First-principles data

[r2SCAN, from the optical spectrum] tetragonal Ti3Ta2Mo2Zn in P4/mmm, wavelength: 633, thickness: 10: plasma energy of the free electrons = 4.62 eV